First-principles data

* Sc$_3$NiZn$_2$ intermetallic (space group No. 65): LDA (remark: doubtful: it includes the strain energy of another functional's geometry) formation energy -0.42 eV/atom
* Rh$_3$Te$_8$ (rhodium telluride) (space group No. 148), point defect $\mathrm{Br_{Te}}$ (4-fold site), 1/24 substitution: HSE06 (remark: doubtful: it includes the strain energy of another functional's geometry) substitution energy 0.76 eV
* NaCu$_3$ZrTeSeS$_2$ (space group No. 8): WC (remark: doubtful: it includes the strain energy of another functional's geometry) formation energy -0.68 eV/atom
* Hf3VAl2C2 (space group P3m1), neutral V vacancy, 32-atom cell: MS0 density of states within about 0.4 eV of the Fermi level 0.365 states/eV per atom
* Sr$_3$MnN$_3$ (strontium manganese nitride) (space group No. 63), point defect $\mathrm{N_{i}}^{×}$, supercell size: 28 atoms: PBEsol net spin moment of the cell 1 μB, largest spin moment on one atom 1.321 μB
* SrPd$_2$InSi (strontium palladium indium silicide) (space group No. 129), point defect $\mathrm{V_{Sr}}^{×}$, supercell size: 30 atoms: r2SCAN density of states within about 0.4 eV of the Fermi level 0.484 states/eV per atom
* ordered Zr$_{0.5}$Ti$_{0.5}$O$_2$ (space group No. 13), point defect $\mathrm{Bi_{Zr}}$, 1/4 substitution: PET-OMat-S (machine-learned potential) substitution energy 7.56 eV
* Ti$_2$ZnGa intermetallic (space group No. 123), point defect $\mathrm{V_{Zn}}^{×}$, 32-atom simulation cell, with respect to the elemental phases: HSE06 (remark: doubtful: it includes the strain energy of another functional's geometry) formation energy 2.15 eV
* SnAs (tin arsenide) (space group No. 160), free-standing 2D crystal, 2 layers thick: rVV10 ionization potential 4.96 eV
* LaTi$_3$O$_7$ (lanthanum titanium oxide) (space group No. 11), point defect $\mathrm{N_{O}}$ (site 5 of 7), 1/28 substitution: r²SCAN+D3(BJ) (remark: doubtful: a missing or small moment may come from starting with too little spin, or none) substitution energy 2.66 eV
* InPd$_2$SnBi intermetallic (space group No. 12): PET-OMat-S (machine-learned potential) bulk modulus 77 GPa
* ScZr$_2$Zn$_6$ intermetallic (space group No. 191), (10$\bar{1}$0) facet, 12.8 Å thick film: HSE06 work function 4.44 eV